Calculated properties

amorphous SiO2 (4.1 OH/nm²), etch step (*O)SiF3 + HF(g) + NH3(g) → *OH + NH3(g) + SiF4(g) (HF breaking the last Si-O back bond, with NH3 as the proton's relay; once the site has reacted with 2 HF), 1.45 nm² cell, Si site starting with 1.57, 1.57 and 1.57 Å bonds to F and one 1.59 Å bond to O by r2SCAN+rVV10 (remark: one patch of a glass that a learned potential made; one site of one small amorphous model; the saddle covers only a later part of the step; the saddle may be that of another motion; the surface is metastable, as it has a lower form) → Bader charge of the reacting Si atom at the transition state 3.40 e, Bader charge of the reacting O atom at the transition state -1.45 e, Bader charge of the reacting F atom at the transition state -0.85 e, Bader charge of the reacting N atom at the transition state -1.11 e